## elementary step cyclo[CH(O)CH2CH2CHCHCH2CH2CH]* → cyclo[CCH(O)CH2CH2CHCHCH2CH2]* + H* on the Ir(111) surface
harmonic transition-state theory on r2SCAN+rVV10//rev-vdW-DF2 results
remark: the same calculation in rev-vdW-DF2 missed its lab check on barriers
log10 of the forward rate constant in s⁻¹ (200 °C): 12.1
log10 of the forward rate constant in s⁻¹ (300 °C): 12.3
log10 of the forward rate constant in s⁻¹ (400 °C): 12.5
log10 of the backward rate constant in s⁻¹ (300 °C, per site at unit coverages): 5.6

## loss of one H atom from adsorbed Rh(CH2CHCH2)3 to the Rh(111) surface, leaving Rh(CH2CHCH2)2(CH2CHCH)* and H*, at a NH precoverage of 5.7 per nm², 1.57 nm² of surface per periodic cell
harmonic transition-state theory on RPBE//rev-vdW-DF2 results
remark: the barrier may be too low, as DFT didn't follow the whole path; DFT didn't follow the whole path; may be too fast, as any rise to the separated fragments isn't counted; the reactant is unbound in this method, so this means little
log10 of the forward rate constant in s⁻¹ (200 °C): -8.7
log10 of the forward rate constant in s⁻¹ (300 °C): -5.1
log10 of the forward rate constant in s⁻¹ (400 °C): -2.5

## elementary step CH3C(C)C(CH)CH3* + * → CH3C(C)CCH3* + CH* on Ru(0001)
harmonic transition-state theory on r2SCAN+rVV10//rev-vdW-DF2 results
remark: the same calculation in rev-vdW-DF2 missed its lab check on barriers
log10 of the forward rate constant in s⁻¹ (200 °C): 4.5
log10 of the forward rate constant in s⁻¹ (300 °C): 6.0
log10 of the forward rate constant in s⁻¹ (400 °C): 7.1
log10 of the backward rate constant in s⁻¹ (300 °C, per site at unit coverages): 4.5

## WO2I* → WOI* + O* on W(110)
harmonic transition-state theory on rev-vdW-DF2 results
remark: this method missed its lab check on barriers; the saddle has no imaginary mode on a rigid slab
log10 of the forward rate constant in s⁻¹ (200 °C): 8.5
log10 of the forward rate constant in s⁻¹ (300 °C): 9.2
log10 of the forward rate constant in s⁻¹ (400 °C): 9.7
log10 of the backward rate constant in s⁻¹ (300 °C, per site at unit coverages): 0.5

## SiCl4* → SiCl3* + Cl* on the Si-terminated CoSi2(111) surface
harmonic transition-state theory on RPBE//rev-vdW-DF2 results
remark: the reactant is unbound in this method, so this means little
log10 of the forward rate constant in s⁻¹ (200 °C): -2.4
log10 of the forward rate constant in s⁻¹ (300 °C): 0.2
log10 of the forward rate constant in s⁻¹ (400 °C): 2.0

## SiCl2F2* → SiCl2F* + F* on the Si-terminated NiSi2(111) surface
harmonic transition-state theory on rev-vdW-DF2 results
remark: this method missed its lab check on barriers; DFT didn't follow the whole path
log10 of the forward rate constant in s⁻¹ (200 °C): 2.3
log10 of the forward rate constant in s⁻¹ (300 °C): 4.0
log10 of the forward rate constant in s⁻¹ (400 °C): 5.2
log10 of the backward rate constant in s⁻¹ (300 °C, per site at unit coverages): -2.1
log10 of the reaction probability per collision from the gas (300 °C): -9.6

## the reaction CH3NH* → CH3* + NH* on Co(0001)
harmonic transition-state theory on RPBE//rev-vdW-DF2 results
log10 of the forward rate constant in s⁻¹ (200 °C): 0.0
log10 of the forward rate constant in s⁻¹ (300 °C): 2.3
log10 of the forward rate constant in s⁻¹ (400 °C): 3.9
log10 of the backward rate constant in s⁻¹ (300 °C, per site at unit coverages): -1.3

## the reaction SiF3CH3* → SiF2CH3* + F* on Si-terminated tetragonal MoSi2(112)
harmonic transition-state theory on rev-vdW-DF2 results
remark: this method missed its lab check on barriers
log10 of the forward rate constant in s⁻¹ (200 °C): 1.6
log10 of the forward rate constant in s⁻¹ (300 °C): 3.4
log10 of the forward rate constant in s⁻¹ (400 °C): 4.7
log10 of the backward rate constant in s⁻¹ (300 °C, per site at unit coverages): -2.6
log10 of the reaction probability per collision from the gas (300 °C): -9.7

## reaction Al(CH3CH(CH3)O)(N(CH3)2)2* → Al(N(CH3)2)2* + CH3CH(CH3)O* on Al-terminated γ-TiAl(110)
harmonic transition-state theory on RPBE//rev-vdW-DF2 results
log10 of the forward rate constant in s⁻¹ (200 °C): 7.1
log10 of the forward rate constant in s⁻¹ (300 °C): 8.2
log10 of the forward rate constant in s⁻¹ (400 °C): 9.1
log10 of the backward rate constant in s⁻¹ (300 °C, per site at unit coverages): 5.0
log10 of the reaction probability per collision from the gas (300 °C): -2.9

## C2H5* → C2H4* + H* on Cu(111)
harmonic transition-state theory on rev-vdW-DF2 results
remark: this method missed its lab check on barriers
log10 of the forward rate constant in s⁻¹ (200 °C): 6.2
log10 of the forward rate constant in s⁻¹ (300 °C): 7.4
log10 of the forward rate constant in s⁻¹ (400 °C): 8.2
log10 of the backward rate constant in s⁻¹ (300 °C, per site at unit coverages): 7.4

## cyclo[CH(SiI3)CHCHCHCH]* + * → cyclo[CH(SiI2)CHCHCHCH]* + I* on CoSi(100) (Co/Si-terminated)
harmonic transition-state theory on optB88-vdW//rev-vdW-DF2 results
remark: the same calculation in rev-vdW-DF2 missed its lab check on barriers; the barrier may be too low, as DFT didn't follow the whole path
log10 of the forward rate constant in s⁻¹ (200 °C): 11.3
log10 of the forward rate constant in s⁻¹ (300 °C): 11.5
log10 of the forward rate constant in s⁻¹ (400 °C): 11.7
log10 of the reaction probability per collision from the gas (300 °C): 0.0

## elementary step Mo(CH2CHCH2)2* + * → Mo(CH2CHCH2)* + CH2CHCH2* on Mo(110)
harmonic transition-state theory on optB88-vdW//rev-vdW-DF2 results
remark: the same calculation in rev-vdW-DF2 missed its lab check on barriers
log10 of the forward rate constant in s⁻¹ (200 °C): 3.5
log10 of the forward rate constant in s⁻¹ (300 °C): 5.2
log10 of the forward rate constant in s⁻¹ (400 °C): 6.4
log10 of the backward rate constant in s⁻¹ (300 °C, per site at unit coverages): 7.6

## dissociation of adsorbed CH3CCHC(CH2)O into adsorbed CH3CCHCCH2 and O on the Al/Co-terminated CoAl(110) surface
harmonic transition-state theory on optB88-vdW//rev-vdW-DF2 results
remark: the same calculation in rev-vdW-DF2 missed its lab check on barriers
log10 of the forward rate constant in s⁻¹ (200 °C): 8.6
log10 of the forward rate constant in s⁻¹ (300 °C): 9.4
log10 of the forward rate constant in s⁻¹ (400 °C): 10.0
log10 of the backward rate constant in s⁻¹ (300 °C, per site at unit coverages): 2.2

## WF* + H* → W* + HF* on the silicon-terminated (112) surface of tetragonal WSi2
harmonic transition-state theory on optB88-vdW//rev-vdW-DF2 results
remark: the same calculation in rev-vdW-DF2 missed its lab check on barriers; a much lower path may exist
log10 of the forward rate constant in s⁻¹ (200 °C, per site at unit coverages): -20.6
log10 of the forward rate constant in s⁻¹ (300 °C, per site at unit coverages): -14.8
log10 of the forward rate constant in s⁻¹ (400 °C, per site at unit coverages): -10.6
log10 of the backward rate constant in s⁻¹ (300 °C, per site at unit coverages): 7.4

## dissociation of adsorbed cyclo[CH(SiCl2)CHCHCHCH] into adsorbed Cp and SiCl2 on Si-terminated IrSi(011) (lattice parameters b < a < c)
harmonic transition-state theory on optB88-vdW//rev-vdW-DF2 results
remark: the same calculation in rev-vdW-DF2 missed its lab check on barriers
log10 of the forward rate constant in s⁻¹ (200 °C): 1.7
log10 of the forward rate constant in s⁻¹ (300 °C): 3.8
log10 of the forward rate constant in s⁻¹ (400 °C): 5.3
log10 of the backward rate constant in s⁻¹ (300 °C, per site at unit coverages): 5.5

## surface step cyclo[C(CH2CH3)(SiCl)CHCHCHCH]* → cyclo[C(CH2CH3)(Si)CHCHCHCH]* + Cl* on the Ni-terminated δ-Ni2Si(100) surface, axes b < a < c
harmonic transition-state theory on rev-vdW-DF2 results
remark: this method missed its lab check on barriers
log10 of the forward rate constant in s⁻¹ (200 °C): 8.8
log10 of the forward rate constant in s⁻¹ (300 °C): 9.6
log10 of the forward rate constant in s⁻¹ (400 °C): 10.0
log10 of the backward rate constant in s⁻¹ (300 °C, per site at unit coverages): 5.0

## the reaction acac* + H2O* → Hacac* + OH* on Ni(111), Hacac: acetylacetone (enol), acac: acetylacetonate
harmonic transition-state theory on RPBE//rev-vdW-DF2 results
log10 of the forward rate constant in s⁻¹ (200 °C, per site at unit coverages): 9.1
log10 of the forward rate constant in s⁻¹ (300 °C, per site at unit coverages): 9.5
log10 of the forward rate constant in s⁻¹ (400 °C, per site at unit coverages): 9.8
log10 of the backward rate constant in s⁻¹ (300 °C, per site at unit coverages): 11.8

## CH3NH* dissociation to CH2NH* and H* on the Mo/N termination of β-Mo2N(001)
harmonic transition-state theory on RPBE//rev-vdW-DF2 results
log10 of the forward rate constant in s⁻¹ (200 °C): 3.5
log10 of the forward rate constant in s⁻¹ (300 °C): 5.0
log10 of the forward rate constant in s⁻¹ (400 °C): 6.1
log10 of the backward rate constant in s⁻¹ (300 °C, per site at unit coverages): 3.2

## the reaction BO* → B* + O* on Al/Ir-terminated IrAl(110)
harmonic transition-state theory on RPBE//rev-vdW-DF2 results
log10 of the forward rate constant in s⁻¹ (200 °C): -7.8
log10 of the forward rate constant in s⁻¹ (300 °C): -4.2
log10 of the forward rate constant in s⁻¹ (400 °C): -1.7
log10 of the backward rate constant in s⁻¹ (300 °C, per site at unit coverages): 5.7

## reaction Ni(Cp)* → Ni* + (Cp)* on Ni/Si-terminated NiSi(111)
harmonic transition-state theory on rev-vdW-DF2 results
remark: this method missed its lab check on barriers
log10 of the forward rate constant in s⁻¹ (200 °C): 1.6
log10 of the forward rate constant in s⁻¹ (300 °C): 3.6
log10 of the forward rate constant in s⁻¹ (400 °C): 4.9
log10 of the backward rate constant in s⁻¹ (300 °C, per site at unit coverages): 2.3

## SiH3OCH(CH3)2_ad → SiH2OCH(CH3)2_ad + H_ad on TiSi2(021) (C49 phase, Si termination, axes b > c > a)
harmonic transition-state theory on RPBE//rev-vdW-DF2 results
remark: the barrier may be too low, as DFT didn't follow the whole path; the reactant is unbound in this method, so this means little
log10 of the forward rate constant in s⁻¹ (200 °C): 10.6
log10 of the forward rate constant in s⁻¹ (300 °C): 10.8
log10 of the forward rate constant in s⁻¹ (400 °C): 11.0

## SiC(a) → C(a) + Si(a) step on an Al3Ta(110) slab with Al termination
harmonic transition-state theory on rev-vdW-DF2 results
remark: this method missed its lab check on barriers
log10 of the forward rate constant in s⁻¹ (200 °C): -1.1
log10 of the forward rate constant in s⁻¹ (300 °C): 1.3
log10 of the forward rate constant in s⁻¹ (400 °C): 3.0
log10 of the backward rate constant in s⁻¹ (300 °C, per site at unit coverages): 12.1

## SiH2I* → SiHI* + H* on the Si-terminated Mo3Si(110) surface
harmonic transition-state theory on optB88-vdW//rev-vdW-DF2 results
remark: the same calculation in rev-vdW-DF2 missed its lab check on barriers
log10 of the forward rate constant in s⁻¹ (200 °C): 9.5
log10 of the forward rate constant in s⁻¹ (300 °C): 10.1
log10 of the forward rate constant in s⁻¹ (400 °C): 10.5
log10 of the backward rate constant in s⁻¹ (300 °C, per site at unit coverages): 11.2

## reaction AlH(CH3)2* → Al(CH3)2* + H* on Al-terminated θ-CuAl2(001) precovered with 2.2 acac per nm², 1.83 nm² cell, acac: acetylacetonate
harmonic transition-state theory on r2SCAN+rVV10//rev-vdW-DF2 results
remark: the same calculation in rev-vdW-DF2 missed its lab check on clean surfaces' barriers; the surface itself rearranges; the layer rearranges into a lower form than its reference; the layer has a lower arrangement that the search missed; counts from the reactant's rearranged layer
log10 of the forward rate constant in s⁻¹ (200 °C): 9.2
log10 of the forward rate constant in s⁻¹ (300 °C): 10.0
log10 of the forward rate constant in s⁻¹ (400 °C): 10.6